Simulation summary

According to HSE06, scandium replacing gallium next to a nitrogen vacancy defect in wurtzite GaN (P6_3mc) (spin magnetic moments of 0 and 1 μB in charge states +3 and +2, respectively, metastable in charge state +2) (remark: the pair isn't bound at some charges) has a trap level Et − Ev (3+/2+) of 0.45 eV and a trap depth Ec − Et (3+/2+) of 2.76 eV. At the B2GP-PLYP-D3(BJ)//ωB97X-D3(BJ) level, gaseous SiMe3(NCO) (name: (isocyanato)trimethylsilane) (remark: not checked against measurements; the ion is at best metastable; a dipole-bound anion wouldn't show in this basis) shows an EA (adiabatic) of -0.71 eV. At the optB88-vdW//r²SCAN+rVV10 level, the reaction O-H* + MoCp2H2 → O-MoH2(C5H5)* + CpH (MoCp2H2 = bis(cyclopentadienyl)dihydridomolybdenum) on TiN(111) with θ(O) = 1 at the next N sites and θ(H) = 1/3 on top of the O (0.93 nm² supercell) (remark: not checked against measurements; the gaseous product is hardly bound there) shows a reaction energy to the adsorbed products, relative to the separated reactants of 0.53 eV. According to DD-r²SCAN, aluminum replacing hafnium next to hydrogen at an interstitial site in baddeleyite-type HfO2 (spin magnetic moments of 1 and 0 μB in charge states -1 and -2, respectively, metastable in charge state -1) (remark: one charge is never the lowest (negative U); it has rearranged away from the named sites; such values missed their lab check) has an energy released on relaxing charge state -1 from the equilibrium geometry of charge state -2 to its own of 1.73 eV and an energy released on relaxing charge state -2 from the equilibrium geometry of charge state -1 to its own of 2.03 eV. At the r²SCAN+rVV10 with PBEsol's Born charges and ε∞ level, the Ruddlesden-Popper phase Sr2HfO4 ((001)-oriented single-domain P42/ncm film, misfit strain um = 0%, parent RP axes ordered a ≤ b, 0 K, fixed-strain boundary conditions) (remark: not checked against measurements) shows an avg. static dielectric constant κ of 19.5, a static out-of-plane permittivity of 14.0, an εs along a of 22.3, a static dielectric constant along b of 22.3 and a static permittivity parallel to the c axis of 14.0. At the ωB97M-V/SMD//B3LYP-D4 level, Si–Ge bond cleavage in SiH(GeH3)(SiH3)-GeH3 (a cluster model of SiGe) by HF2⁻ in aqueous solution (associative pathway, 3 additional explicit waters, etchant concentration 1 mol/L) (remark: this method missed its lab check) shows a reactant-complex free energy at 25 °C, referenced to the free reactants of 31.3 kJ mol⁻¹, a first transition-state free energy referenced to the reactants at infinite separation (silicon–fluorine bond formation, 25 °C) of 60.8 kJ mol⁻¹, a Gibbs energy change from the separated reactants to the first intermediate (adduct) at 25 °C of 58.5 kJ mol⁻¹, a Gibbs free energy of the second intermediate (bond cleaved, new group on the central atom) relative to the separated reactants at 25 °C of 84.4 kJ mol⁻¹, a ΔG‡ of TS3 (step with 2 H transfers) with respect to the separated reactants at 25 °C of 95.0 kJ mol⁻¹ and a Gibbs free energy change from the separated reactants to the product complex at 25 °C of -37.2 kJ mol⁻¹. At the scalar-relativistic Hartree-Fock level, an isolated neutral Te–Lu atom pair (ΔE = E_pair − ΣE_atom, lowest electronic state identified) (remark: not checked against measurements) shows an interatomic potential at 0.9 Å of 448.9 eV, an interatomic potential at 1 Å of 289.1 eV, an interatomic potential at 1.1 Å of 191.1 eV, an interatomic potential at 1.2 Å of 128.1 eV, an interatomic potential at 1.3 Å of 86.81 eV and an interatomic potential at 1.4 Å of 59.48 eV. According to HSE06, an undercoordinated C site (three Si neighbors, one dangling bond) to which H has been added near the boundary between SiO2 and 4H-SiC(11-20) (0.9 Å deep in the 4H-SiC, measured from interface 1) (remark: one site in one model; a lower structure may be missing; this method missed its lab check) has a hydrogen binding energy (positive when bound, relative to the free atom) for a charge-conserving reaction at q = 0 of 4.47 eV, a H binding energy EB w.r.t. the free atom in the p-type limit (EF at the VBM of 4H-SiC, positive means bound) of 4.47 eV, a H binding energy relative to the gas-phase atom (positive when bound, EF midway between the VBM and CBM of 4H-SiC) of 4.47 eV and an energy cost of removing the bound H as a free atom with EF at the conduction band edge of 4H-SiC of 3.21 eV. At the rev-vdW-DF2 level, the reaction CH3CCHC(CH3)O* → CH3CCHCCH3* + O* on Al/Sc-terminated Al3Sc(111) (remark: not checked against measurements) shows an energy change of the surface reaction, each species adsorbed on its own of -1.70 eV. At the a mean-field microkinetic model on rev-vdW-DF2 (worse than guessing on published processes) level, Rh thermal ALD on Rh(111) with RhH(PF3)4 as the precursor and HCHO as the co-reactant (doses: 10 Pa for 2 s then 100 Pa for 10 s, with 5 s purges) (remark: this model missed its lab check; no growth of Rh, with solid Rh2P favoured; that may be false, as this functional puts deposition too far uphill; the precursor alone deposits more if its residues can form a compound; not yet steady) shows a net GPC (Rh, 300 °C) of 0.049 atoms/nm². According to ωB97M-V//ωB97X-D3(BJ), the reaction TaFCl2⁺(g) → TaCl2(g) + F⁺(g) (remark: not checked against measurements; a ground state's spin is unsure) has a 0 K dissociation energy of 16.12 eV. At the ωB97X-D3(BJ) level, gaseous ClCO⁻ (singlet, in loosely held pieces, anion of: chloroformyl radical) shows an E_ZPE of 0.153 eV.